CdGeTeO6 (P312, #149), N-on-O substitution, 1 out of 18 by hybrid DFT (HSE06) -> computed largest eigenvalue gap in the neighborhood of the Fermi level 2.810 eV, computed E_gap (HOMO-LUMO) 2.810 eV, net magnetic moment of the simulation cell (spin only) 1 μ_B, maximum spin magnetic moment on a single atom 0.626 μ_B